Calculated properties

Compound  Symmetry  Case  Method  Remark  Transverse orbital magnetoresistance Δρ/ρ (averaged over three axes, with field times mean free path at 100 T nm) [%]  Transverse orbital magnetoresistance Δρ/ρ (averaged over three axes, with field times mean free path at 1000 T nm) [%]  Longitudinal orbital magnetoresistance Δρ/ρ (averaged over three axes, with field times mean free path at 100 T nm) [%]  Longitudinal orbital magnetoresistance Δρ/ρ (averaged over three axes, with field times mean free path at 1000 T nm) [%]
ScPdSn  P-62c  r2SCAN structure  r2SCAN+SOC + Boltzmann transport with a constant mean free path  not checked against measurements  2.9  68  0.87  16
Ni5Sb2  C2/m  r2SCAN structure, axes b < c < a  r2SCAN+SOC + Boltzmann transport with a constant mean free path  not checked against measurements  3.4  71  1.9  31
β-MgAgSb  -  after r2SCAN structural relaxation  r2SCAN+SOC + Boltzmann transport with a constant mean free path  not checked against measurements  1.9  83  0.17  2.3
AuCd3 intermetallic  P6_3cm  after r2SCAN structural relaxation  LAK + Boltzmann transport with a constant mean free path  not checked against measurements  9.8  120  5.2  45
ZrGeSb  P4/nmm  r2SCAN structure  LAK + Boltzmann transport with a constant mean free path  not checked against measurements  1.4  41  0.61  15
LuAg2 intermetallic  I4/mmm  after r2SCAN structural relaxation  HSE06 + Boltzmann transport with a constant mean free path  not checked against measurements  0.78  20  0.27  11
B2 ZrRu  -  after r2SCAN structural relaxation  HSE06 + Boltzmann transport with a constant mean free path  not checked against measurements  0.71  38  0.047  0.91
Ni3Te2  P21/m  r2SCAN structure, axes b < a < c  HSE06 + Boltzmann transport with a constant mean free path  not checked against measurements  2.2  54  1.1  25
scandium ruthenium carbide Sc3RuC4  Immm  r²SCAN geometry, a < b < c setting  PBEsol + Boltzmann transport with a constant mean free path  not checked against measurements; the lattice has imaginary phonons at 295 K in one or more functionals  2.1  50  0.88  12
yttrium nickel germanide YNi2Ge2  I4/mmm  after r2SCAN structural relaxation  LAK + Boltzmann transport with a constant mean free path  not checked against measurements  0.94  21  0.46  9.6
VRh3  Pm-3m  r2SCAN structure  LAK + Boltzmann transport with a constant mean free path  not checked against measurements  0.41  23  0.050  1.3
lanthanum iridium germanide LaIrGe3  I4mm  after r2SCAN structural relaxation  PBEsol + Boltzmann transport with a constant mean free path  not checked against measurements  0.99  31  0.49  13
B20 PtAl  P2_13  after r2SCAN structural relaxation  r2SCAN + Boltzmann transport with a constant mean free path  not checked against measurements  1.6  71  0.40  11
triclinic IrTe2  P-1  r²SCAN geometry, a < b < c setting  LAK + Boltzmann transport with a constant mean free path  not checked against measurements; without dispersion, so weakly bound layers or chains may lie too far apart  3.2  81  1.6  28
Heusler Cu2HfAl  Fm-3m  after r2SCAN structural relaxation  LAK + Boltzmann transport with a constant mean free path  not checked against measurements  0.19  10  0.27  14
Au2Al  Pnma  r2SCAN structure, axes b < a < c  HSE06 + Boltzmann transport with a constant mean free path  not checked against measurements  3.6  71  1.9  37
IrGa2  Cmcm  r2SCAN structure, axes a < c < b  r2SCAN+SOC + Boltzmann transport with a constant mean free path  not checked against measurements  1.6  43  0.20  6.5
Au3Cd intermetallic  Pm-3m  after r2SCAN structural relaxation  r2SCAN + Boltzmann transport with a constant mean free path  not checked against measurements  2.4  42  1.3  17
Y3Ni4B4C3  I4/mmm  r2SCAN structure  PBEsol + Boltzmann transport with a constant mean free path  not checked against measurements  3.9  80  1.7  20
La3Sn4 intermetallic  Cmcm  r²SCAN geometry, a < b < c setting  r2SCAN+SOC + Boltzmann transport with a constant mean free path  not checked against measurements  2.8  63  0.67  7.8
Pd2Al intermetallic  Pnma  at the r2SCAN equilibrium geometry, lattice constants ordered b < a < c  PBEsol + Boltzmann transport with a constant mean free path  not checked against measurements  1.6  40  1.1  24
hcp Cd  -  after r2SCAN structural relaxation  r2SCAN + Boltzmann transport with a constant mean free path  not checked against measurements  1.8  36  0.49  11
melonite (NiTe2)  -  after r2SCAN structural relaxation  r2SCAN + Boltzmann transport with a constant mean free path  not checked against measurements; without dispersion, so weakly bound layers or chains may lie too far apart  1.8  50  1.1  29
antiperovskite Y3SnC  -  after r2SCAN structural relaxation  LAK + Boltzmann transport with a constant mean free path  not checked against measurements  0.38  15  0.073  2.4
PtCd  P4/mmm  r2SCAN structure  PBEsol + Boltzmann transport with a constant mean free path  not checked against measurements  0.46  18  0.096  2.0
sylvanite (AgAuTe4)  -  at the r2SCAN equilibrium geometry, lattice constants ordered b < a < c  r2SCAN + Boltzmann transport with a constant mean free path  not checked against measurements; without dispersion, so weakly bound layers or chains may lie too far apart; its Fermi surface is small, so slight doping could change this greatly; it has a gap, or nearly one, in some functional, so may be no metal  6.4  350  1.6  15
ZrNi4Zn intermetallic  F-43m  after r2SCAN structural relaxation  LAK + Boltzmann transport with a constant mean free path  not checked against measurements  2.1  70  1.0  21
strontium silver silicide SrAg2Si2  I4/mmm  after r2SCAN structural relaxation  r2SCAN + Boltzmann transport with a constant mean free path  not checked against measurements  0.44  19  0.25  12
SrIn2  P63/mmc  r2SCAN structure  PBEsol + Boltzmann transport with a constant mean free path  not checked against measurements  4.5  120  1.2  14
CaCu5-type LaCu5  P6/mmm  r2SCAN structure  r2SCAN+SOC + Boltzmann transport with a constant mean free path  not checked against measurements  2.1  52  0.88  16
ScNi2Si2  I4/mmm  r2SCAN structure  LAK + Boltzmann transport with a constant mean free path  not checked against measurements  0.79  26  0.43  13
SrAu3Al2 intermetallic  Pnma  r²SCAN geometry, b < c < a setting  HSE06 + Boltzmann transport with a constant mean free path  not checked against measurements  5.9  100  3.0  45